At the SevenNet-0 (machine-learned potential) level, Hf3Co2Ga4 in P-6 (remark: doubtful: it relaxed to a cell whose proportions differ from the given one's by over 8%) shows a bulk modulus of 121 GPa.
At the MACE-MPA-0 (machine-learned potential) level, Sr4Cd2BiSb3 in Cm shows a bulk modulus of 27 GPa.
According to MACE-MPA-0 (machine-learned potential), corundum-type titanium sesquioxide in R3̄c has a bulk modulus of 209 GPa. As measured, Ti2O3 (R-3c) has a bulk modulus of 207.6 GPa (adiabatic).
At the SevenNet-0 (machine-learned potential) level, Gd₃Ni₃Al₂Ga in Amm2 shows a bulk modulus of 95 GPa.
According to MACE-MPA-0 (machine-learned potential), YRhZn in P-62m has a bulk modulus of 83 GPa.
According to PET-OMat-S (machine-learned potential), CoNi₂Cu₅ in R3m has a bulk modulus of 163 GPa.
According to PET-MAD-S 1.6 (machine-learned potential), Mo₄As₅P in Cm has a bulk modulus of 122 GPa.
At the MACE-MPA-0 (machine-learned potential) level, CaMgRu2O6 in P312 (remark: not the ground state) shows a bulk modulus of 111 GPa.
According to PET-OMat-S (machine-learned potential), Sc₂SiS in R3̄m has a bulk modulus of 79 GPa.
At the PET-OMat-S (machine-learned potential) level, Mg₈In₃ in C2/m shows a bulk modulus of 38 GPa.
At the r2SCAN meta-GGA level, TiNi₄ in I4/m shows a bulk modulus of 211 GPa.
According to MACE-MPA-0 (machine-learned potential), V₂RhC in R3m has a bulk modulus of 203 GPa.
According to SevenNet-l3i5 (machine-learned potential), BaCaCu₂Si₂ in P3̄m1 has a bulk modulus of 62 GPa.
According to EAM (force field), Pd₁₆AgAu in C2/m has a bulk modulus of 186 GPa.
According to PET-OMAD-S (machine-learned potential), Mg₃ZnW₄O₁₆ in C2 has a bulk modulus of 143 GPa.
At the PET-OMat-S (machine-learned potential) level, CaMgPt2Al in I-4m2 shows a bulk modulus of 87 GPa.
At the MACE-MPA-0 (machine-learned potential) level, NbMo₆ in R3̄ shows a bulk modulus of 304 GPa.
At the DFT (PBEsol) level, PdRh₃Ni₄As₂P₂ in I4mm shows a bulk modulus of 219 GPa.
According to r2SCAN meta-GGA, Na₃LiMn₂Br₄Cl₄ in Pm has a bulk modulus of 19 GPa.
At the PET-MAD-S 1.6 (machine-learned potential) level, Sc4SnSe2S in Imma shows a bulk modulus of 71 GPa.
According to AM05, Sr4SeTe3 in Cmmm has a bulk modulus of 37 GPa.
According to DFT (PBEsol), GaAl₂PSb₂ in Cm has a bulk modulus of 62 GPa.
At the HSE06 hybrid DFT level, MgCu4Bi in F-43m shows a bulk modulus of 87 GPa.
At the DFT (PBEsol) level, TaNbMoMn in P4mm shows a bulk modulus of 239 GPa.
According to PET-OMat-S (machine-learned potential), CaLaCo4As4 in P4/mmm has a bulk modulus of 86 GPa.
According to Stillinger-Weber (force field), Cd₂Zn₂S₃Se in R3m has a bulk modulus of 71 GPa.
According to DFT (PBEsol), gamma′-Pt₃Al has a bulk modulus of 253 GPa.
At the HSE06 hybrid DFT level, CsCuO in I4/mmm shows a bulk modulus of 25 GPa.
At the r2SCAN meta-GGA level, SrAuBi in F4̄3m shows a bulk modulus of 50 GPa.
According to HISS, AgNb3O8 in Cm has a bulk modulus of 137 GPa.
At the MACE-MPA-0 (machine-learned potential) level, Mn3Rh2Se8 in C2/m (remark: not the ground state) shows a bulk modulus of 39 GPa.
According to DFT (PBEsol), Cu₂CdGeS₃Se in Cm has a bulk modulus of 76 GPa.